{"formula": "indium zinc oxide (amorphous, 1 In per 3 Zn)", "case": "O atom (bonded to 4 Zn; 3.13 Å from the defect) at interstitial H (charge -1; as H on metal; nearest metals Zn at 1.7 Å, Zn at 1.8 Å, In at 2.7 Å, Zn at 2.7 Å and Zn at 2.9 Å)", "xc": "r2SCAN", "remark": "not checked against measurements; a learned potential made the glass; usually not the lowest form at this charge; without the cell's charged background, about 0.2 eV higher per unit of positive charge; with the core hole its sign may differ", "O 1s XPS binding energy shift (initial-state approximation) referenced to the mean of all O sites in the defect-free film [eV]": 0.02, "initial-state chemical shift of the O 1s XPS binding energy from the same atom's defect-free value [eV]": 0.34}
{"formula": "H:Si(001)-2×1", "case": "reaction GeCl2(g) + H* → GeHCl2* (insertion in a surface bond) at a surface Si atom, 2.36 nm² supercell", "xc": "transition-state theory on r2SCAN+rVV10", "remark": "not checked against measurements", "log10(r/s⁻¹) per free site from the gas at 1 Torr and 400 °C": -3.2, "log10(r/s⁻¹) per free site from the gas at 1 Torr and 600 °C": -2.1, "log10(r/s⁻¹) per free site from the gas at 1 Torr and 800 °C": -1.4, "log10(r/s⁻¹) per free site from the gas at 1 Torr and 1000 °C": -0.9, "log10 surface reaction rate constant (s⁻¹, from the adsorbed state, 400 °C)": 4.1, "log10 surface reaction rate constant (s⁻¹, from the adsorbed state, 600 °C)": 6.0}
{"formula": "amorphous InGaZnO4 (cooled at 3 K/ps)", "case": "Zn atom (neighbours O at 1.94, 1.97, 2.02 and 2.06 Å; H at 1.81 Å; nearest metal Ga at 2.85 Å; 1.81 Å from the defect) at interstitial H (charge 0; as H on metal; nearest metals Zn at 1.8 Å, Zn at 1.9 Å, Ga at 2.5 Å, Zn at 2.8 Å and Ga at 3.2 Å)", "xc": "HSE06 on r2SCAN geometries", "remark": "a learned potential made the glass; the structure isn't a minimum in HSE06; this form is never the stable one in HSE06", "s-projected atomic spin population (PAW sphere) [electrons]": -0.016, "spin-up minus spin-down p occupancy of the atom's PAW sphere [electrons]": -0.006, "d spin density integrated over the atom's PAW sphere [electrons]": 0.068}
{"formula": "amorphous Si3N4 film surface with NH2 and NH site densities of 4.3 and 4.3 nm⁻², respectively", "case": "reaction [C5H7O2]* + MoCl5 → Cl* + [C5H7O2]MoCl4 at a full inhibitor layer of acetylacetone (enol) (bound by Hacac + NH2* → C5H7O2* + NH3; 3.4 per nm²), 1.16 nm² supercell", "xc": "HSE06-D3(BJ)//r2SCAN+rVV10", "remark": "not checked against measurements; a higher saddle may lie on the way; from a constrained structure, not a true saddle; its edge-sharing tetrahedra may be unusually reactive; one patch of a glass that a learned potential made; the slab has a lower form", "ΔE‡ relative to the separated reactants [eV]": 2.84, "activation barrier relative to the adsorbed state [eV]": 4.29}
{"formula": "N2H4* → 2 NH2* on O-precovered Ru(0001) (11.8 O/nm²)", "case": "surface cell area 1.02 nm²", "xc": "harmonic transition-state theory on r2SCAN+rVV10//rev-vdW-DF2", "remark": "the same calculation in rev-vdW-DF2 missed its lab check on clean surfaces' barriers; the layer rearranges into a higher form than its reference, and a lower one may exist; any barrier to entering the layer is left out", "log10 of the reactive uptake coefficient at 300 °C, excluding site blocking by the layer": 0.0}
{"formula": "amorphous SiO2 with a methylated surface, used as a model of SiOCH, having 2.8 Si-CH3 and 1.4 OH per square nanometer", "case": "full inhibitor layer of phenol (bound by phenol → C6H5O* + H*, opening a bond of the surface), inhibitor coverage 3.4 nm⁻² (molecules), 1.45 nm² cell", "xc": "r2SCAN+rVV10", "remark": "one patch of a glass that a learned potential made; the layer with a gap isn't in its best packing; the slab may have a lower form; this layer may not form", "diameter of the largest hole left once the weakest-bound molecule is removed [Å]": 3.8}
{"formula": "adsorbed MoI3 on Mo(321)", "xc": "rev-vdW-DF2", "remark": "a bond is so stretched that an adsorbate may be little more than its pieces; some starts fell apart, so it may be short-lived", "shortest bond from adsorbate Mo to surface Mo [Å]": 2.42, "minimum bond length from adsorbed-species iodine to surface molybdenum [Å]": 2.79, "r_max(Mo–I), adsorbate-internal bonds [Å]": 3.39}
{"formula": "amorphous HfO2 with 6.7 OH per nm²", "case": "reaction [C6H6N]* + HfCp2Cl2 → Cl* + [C6H6N]Hf(C5H5)2Cl (HfCp2Cl2 = dichlorobis(cyclopentadienyl)hafnium) at a full inhibitor layer of aniline (bound by aniline + OH* → C6H6N* + H2O; 4.2 per nm²), 1.19 nm² cell, gas at 10 Pa", "xc": "transition-state theory on rev-vdW-DF2//r2SCAN+rVV10", "remark": "not checked against measurements; one patch of a glass that a learned potential made; with estimated vibrations", "Arrhenius activation energy of the surface reaction starting from the adsorbed state at 250 °C [eV]": 2.29, "log10[k(250 °C)/s⁻¹] for the adsorbed precursor state reacting": -8.6, "log10 kr (reverse reaction, kr in s⁻¹) at 250 °C": -6.7, "Arrhenius activation energy for desorption of the gaseous product at 250 °C [eV]": 0.94, "base-10 logarithm of the product desorption rate constant in s⁻¹ at 250 °C": 8.8, "log10 of the reaction probability at 250 °C": -21.3}
{"formula": "C", "sg": "Fd-3m", "case": "Mg on C's site, charge +1, spin 3/2, about Td symmetry, nucleus: C with 4 C at 1.49 to 1.55 Å, 1.49 Å from the atom with the most spin, mean of 12 alike", "xc": "HSE06", "¹³C hyperfine A-tensor eigenvalue closest to zero [MHz]": -3.58, "middle principal component of the carbon-13 HFC tensor (ordered by magnitude) [MHz]": -6.09, "largest-magnitude principal value of the ¹³C hyperfine tensor [MHz]": -6.75, "core-polarization contribution to the ¹³C isotropic hyperfine coupling constant [MHz]": -0.20}
{"formula": "a 3-atom Bi cluster on monolayer WSe2", "case": "lowest form found, unreacted with the surface", "xc": "rev-vdW-DF2", "remark": "the same calculation in r2SCAN+rVV10 missed its lab check", "energy per atom to break the cluster up completely into isolated adatoms on the surface [eV]": 1.63, "energy cost of splitting off one atom as an isolated adatom [eV]": 2.22, "mean adsorption energy per atom relative to free atoms (positive = exothermic) [eV]": 1.97}
{"formula": "bare W(110)", "case": "reaction MoO2Cl2 → MoOCl2* + O* at a full inhibitor layer of acetic acid (bound by AcOH → C2H3O2* + ½ H2; 7.4 per nm²), 1.48 nm² cell, gas at 10 Pa", "xc": "transition-state theory on rev-vdW-DF2//r2SCAN+rVV10", "remark": "not checked against measurements; from a constrained structure, not a true saddle; the adsorbed precursor is ionized, so this holds only at about one per cell; the inhibitors move aside, over an unknown barrier; the product can fall back, so it assumes a further step that takes 1 s; the top may be a constrained point on the way into the layer; with estimated vibrations", "log10(net TOF / s⁻¹) at 250 °C, without competing reactions": -24.3, "log10(net TOF / s⁻¹) at 400 °C, without competing reactions": -22.1, "log10(net TOF / s⁻¹) at 550 °C, without competing reactions": -20.6}
{"formula": "4H-SiC(0001) surface functionalized with one OH at each top-layer Si site", "xc": "HSE06 ΔSCF on r2SCAN+rVV10 geometries", "remark": "an idealized termination", "Si 2p3/2 binding energy (interior line, about 6 Å deep, referenced to the vacuum level, calibrated to one measured line) [eV]": 105.47, "C 1s binding energy (interior line, about 6 Å deep, referenced to the vacuum level, calibrated to one measured line) [eV]": 287.85}
{"formula": "conversion of cyclic BBB to open-chain BBB (both adsorbed) on Rh(211)", "xc": "harmonic transition-state theory on RPBE//rev-vdW-DF2", "remark": "the surface itself rearranges; the saddle has no imaginary mode on a rigid slab; the barrier may be too low, as DFT didn't follow the whole path", "common logarithm of the rate constant of the back reaction in s⁻¹ at 300 °C": 2.6}
{"formula": "gas-phase EI fragmentation HfClBr + e⁻ → [HfCl]⁺ + Br + 2e⁻", "xc": "ωB97M-V//ωB97X-D3(BJ)", "remark": "not checked against measurements; spin-contaminated", "0 K thermochemical limit for the reaction [eV]": 11.47}
{"formula": "amorphous oxide with a metal composition of In:Ga:Zn = 1:3:6", "case": "O atom (bonded to 1 Ga and 3 Zn; 2.83 Å from the defect) at an O vacancy (charge 0; the missing O was bonded to 2 Ga and 2 Zn; nearest metals Ga at 1.4 Å, Ga at 1.6 Å, Zn at 2.1 Å, Zn at 2.5 Å and Zn at 3.3 Å)", "xc": "r2SCAN", "remark": "such values missed their lab check; a learned potential made the glass", "C_Q(¹⁷O) [MHz]": -3.64, "ηQ": 0.65}
{"formula": "clean TiC(100) surface", "case": "reaction MoCl5 → MoCl4* + Cl*, 1.21 nm² supercell", "xc": "optB88-vdW//r2SCAN+rVV10", "remark": "not checked against measurements", "E(adsorbed products) − E(separated reactants) [eV]": -4.45}